GW (G0W0 from PBE) gives MoSTe (R3m) a calculated minimum direct energy gap of 1.855 eV. r2SCAN meta-GGA predicts that CdMg₂S₃SeZn (Cm, #8) (-2.4% biaxial strain parallel to (001)) has a hole effective mass (harmonic mean over directions) of 0.532 m0, an energy difference ΔE with respect to the unstrained lattice of 5.420 meV per atom and an average in-plane stress (tensile positive) of -1.564 GPa. PW91 gives GeIr₂Pt₂Si₃ (Pm, #6) (in the unit cell of Pt₂Ni₂GeSi₃) a D(E) averaged from about 0.2 eV below to about 0.2 eV above E_F of 0.159 states/eV per atom. DFT (PBE) predicts that a two-dimensional structure of AsGeSe (uniaxially strained in-plane by +2%, normal to a shortest lattice vector, remaining dimensions unchanged) has an average nearest-neighbor distance of 2.428 Å, a thickness between the outermost atoms of 3.423 Å, a minimum first-shell coordination distance d_min of Ge of 2.394 Å and a distance from Ge to its farthest first-shell neighbor of 2.518 Å. DFT (PBE) gives Li3TlTe3 (Pm-3m) (remark: without LO-TO splitting) a highest Γ-point phonon frequency of 172 cm-1. DFT (PBE) gives B₈N₇P (Cm, #8) (+1.6% uniaxial deformation along [100], cell otherwise fixed) a calculated energy band gap of 0.67 eV. DFT (PBE) predicts that Hf₂N₅Ti₂V (I4/mmm, #139) has a calculated energy band gap of 0.00 eV. DFT (PBE) predicts that ordered Cd₀.₅Zn₀.₅Te (R3m, #160) has a unit-cell edge length a of 4.519 Å, a lattice constant c of 22.27 Å, a D_calc of 5.477 g cm⁻³, an average nearest-neighbor distance of 2.726 Å, a minimum first-shell coordination distance d_min of Cd of 2.824 Å and a distance from Cd to its farthest first-shell neighbor of 2.853 Å. As measured, Nb3Sn (A15, Pm-3n) has a = 5.295 Å (single crystal, as-grown). As measured, Nb3Sn (Cr3Si type, Pm-3n) at ambient pressure has a density of 8.95 g/cm³. DFT (PBEsol) gives A15 niobium stannide (at 6 gigapascals) a unit-cell edge length a of 5.203 Å, a D_calc of 9.372 g cm⁻³, an average nearest-neighbor distance of 2.678 Å, a minimum first-shell coordination distance d_min of Sn of 2.908 Å, a distance from Sn to its farthest first-shell neighbor of 2.908 Å and a volumetric change of -3.159 %. revTPSS predicts that InN₂Y (R-3m, #166) has a calculated minimum direct energy gap of 1.674 eV. RPBE predicts that MoTl₆ (Fm-3m, #225) has an atomic volume of 29.2 Å3/atom. DFT (PBEsol) gives alpha-cadmium indium selenide (uniaxially strained by -2.4% along [100]) an energy difference ΔE with respect to the unstrained lattice of 1.236 meV per atom and an axial stress under uniaxial loading (tensile positive) of -0.538 GPa.